1. (10-14) facet of MgCl₂, reaction Mg(CH3CN)2* + 2 Cl* → Mg vacancy + MgCl2(CH3CN)2(g) at a top Mg atom (originally bonded to 5 Cl), periodic surface cell, 1.56 nm² in area: RPBE//r2SCAN+rVV10 (remark: not checked against measurements; a state may be metastable) ΔE_des of the etch product 0.89 eV
2. HfF₄(100) with a single extra HfF₄ formula unit, reaction Hf(C2H5)* + 3 F* → HfF3(C2H5)(g) at the added Hf atom (originally bonded to 6 F), periodic surface cell, 1.52 nm² in area: r2SCAN+rVV10 (remark: not checked against measurements) ΔE_des of the etch product 2.07 eV
3. fluorinated α-Al2O3(0001), with 15.3 F per nm², reaction Al(CH3)3* → Al vacancy + Al(CH3)3(g) at a top Al atom (originally bonded to 3 O and 3 F), 1.37 nm² cell: ωB97M-V//r2SCAN+rVV10 (remark: not checked against measurements) ΔE_des of the etch product 0.75 eV
4. HfO₂(-111) (monoclinic, chlorinated surface, 9.2 Cl/nm²), reaction Hf* + 4 Cl* → Hf vacancy + HfCl4(g) at a top Hf atom (originally bonded to 4 O and 3 Cl), periodic surface cell, 1.31 nm² in area: RPBE//r2SCAN+rVV10 (remark: not checked against measurements; includes the strain of a crowded layer; may include a rearrangement of the surface) ΔE_des of the etch product -2.44 eV
5. fluorinated w-ZnO(10-10) (11.9 F/nm²), reaction Zn(Me2amd)* + F* → Zn vacancy + ZnF(Me2amd)(g) (Me2amd = N,N'-dimethylacetamidinate) at a top Zn atom (originally bonded to 4 F and 1 O), periodic surface cell, 1.34 nm² in area: HSE06-D3(BJ)//r2SCAN+rVV10 (remark: not checked against measurements; the surface is metastable, as it has a lower form) ΔE_des of the etch product 2.88 eV
6. fluorinated beta-Ga₂O₃(010), 11.6 F/nm², reaction GaBr3* → Ga vacancy + GaBr3(g) at a top Ga atom (originally bonded to 3 F and 2 O), periodic surface cell, 1.37 nm² in area: RPBE//r2SCAN+rVV10 (remark: not checked against measurements; a state may be metastable; the surface is metastable, as it has a lower form) ΔE_des of the etch product 1.40 eV
7. surface site with coordination number 5 on α-AlF₃(01-12), reaction Al(C2H5)3* → Al vacancy + Al(C2H5)3(g) at a top Al atom (originally bonded to 5 F), periodic surface cell, 1.92 nm² in area: ωB97M-V//r2SCAN+rVV10 (remark: not checked against measurements; a state may be metastable) ΔE_des of the etch product 2.52 eV
8. bare monoclinic HfO2(-111), reaction Hf(CH3COO)4* + 4 H* (on O) → Hf vacancy holding 4 H + Hf(CH3COO)4(g) at a top Hf atom (originally bonded to 6 O), 1.31 nm² cell: r2SCAN+rVV10 (remark: not checked against measurements; a state may be metastable; crowded by its periodic images; the last uptake includes an O atom's return to its site) ΔE_des of the etch product 5.53 eV
9. β-ZrF4(100), reaction Zr(py)* + 4 F* → Zr vacancy + ZrF4(py)(g) (py = pyridine) at a top Zr atom (originally bonded to 6 F), 1.54 nm² cell: RPBE//r2SCAN+rVV10 (remark: not checked against measurements) ΔE_des of the etch product 0.45 eV
10. adsorbate-free hexagonal La₂O₃(0001) surface, reaction La(acac)3* + 3 H* (on O) → La vacancy holding 3 H + La(acac)3(g) at a top La atom (originally bonded to 6 O), periodic surface cell, 1.20 nm² in area: ωB97M-V//r2SCAN+rVV10 (remark: not checked against measurements; a state may be metastable; crowded by its periodic images) ΔE_des of the etch product 4.66 eV
11. fluorinated anatase TiO₂ (101) slab with 10.3 F atoms per square nanometre, reaction Ti* + 4 F* → Ti vacancy + TiF4(g) at a top Ti atom (originally bonded to 4 O and 2 F), periodic surface cell, 1.16 nm² in area: ωB97M-V//r2SCAN+rVV10 (remark: not checked against measurements) ΔE_des of the etch product 3.56 eV
12. clean In₂O₃(111) slab with the bixbyite structure, reaction In(tfac)3* + 3 H* (on O) → In vacancy holding 3 H + In(tfac)3(g) (tfac = trifluoroacetylacetonate) at a top In atom (originally bonded to 5 O), periodic surface cell, 1.78 nm² in area: rev-vdW-DF2//r2SCAN+rVV10 (remark: not checked against measurements; a state may be metastable; crowded by its periodic images) ΔE_des of the etch product 2.88 eV